Compound	Space group	Theory	Result
NaHg5	Cmmm	DFT-r2SCAN	imaginary dielectric function ε2 (interband only) at 0.5 eV 35; imaginary dielectric function ε2 (interband only) at 0.75 eV 29; imaginary dielectric function ε2 (interband only) at 1 eV 11; imaginary dielectric function ε2 (interband only) at 1.25 eV 12; imaginary dielectric function ε2 (interband only) at 1.5 eV 12; imaginary dielectric function ε2 (interband only) at 2 eV 17
Rb2KNp2O7 (rubidium potassium neptunium oxide)	P-1	r2SCAN+U	largest magnetic moment from the spin density integrated over an atomic sphere 1.66 μB
intermetallic Sc3Ru2PdIn3	P-62m	DFT-r2SCAN	calculated band-gap energy 0.0 eV
HfI3	P63/mcm	r2SCAN+rVV10	occupation n_5d per Hf atom 2.9; occupation n_5p per I atom 5.2; EF-referenced center of mass of the occupied I 5p partial DOS -4.45 eV